Computed values

Within r²SCAN with HSE06 band edges, NiSi2 in contact with InAlAs2(110) (remark: this method failed a lab check: a barrier's change between two contacts on one III–V crystal; this method failed a lab check: a barrier's change between two nitrides or other such compounds on Si or Ge) is found to have an electron barrier of 0.61 eV and a hole barrier of 0.75 eV.
the Sr(111)/A-type sesquioxide-type La2O3(0001) interface was studied in r²SCAN+rVV10 with HSE06 band edges, where its electron barrier equals 0.86 eV.
the Cu(111)/fluorite-type CdF2(111) interface was studied in r²SCAN+rVV10 with HSE06 band edges, where its electron barrier equals 0.68 eV.
monoclinic TiS3(001) with an orthorhombic Hf3AlN(021) overlayer was studied in r²SCAN+rVV10 with HSE06 band edges (remark: this method failed a lab check: a barrier's change between two metals on one substrate), where its electron barrier equals 0.05 eV and its hole barrier equals 1.04 eV.
Within r²SCAN+rVV10 with HSE06 band edges, P63/mmc Er(0001) on Fm-3m ScN(100) (remark: this method failed a lab check: a barrier's change between two metals on one substrate; 4f levels left out) is found to have an electron barrier of -0.18 eV and a hole barrier of 1.10 eV.
Zr on AlGaSb2(001) was studied in r²SCAN with HSE06 band edges (remark: this method failed a lab check: a barrier's change between two contacts on one III–V crystal; this method failed a lab check: a barrier's change between two nitrides or other such compounds on Si or Ge), where its electron barrier equals 0.39 eV and its hole barrier equals 0.45 eV.
polar orthorhombic ZrO2(100) with a cubic YbHg(100) overlayer was studied in r²SCAN+rVV10 with HSE06 band edges (remark: this method failed a lab check: a barrier's change between two metals on one substrate), where its electron barrier equals 0.94 eV and its hole barrier equals 4.56 eV.
1L-PdS2 in contact with Rh(111) was studied in r²SCAN+rVV10 with HSE06 band edges (remark: the sheet didn't stay whole; this method failed a lab check: a barrier's change between two contacts, against spectra), where its electron barrier equals 0.745 eV and its hole barrier equals 1.492 eV.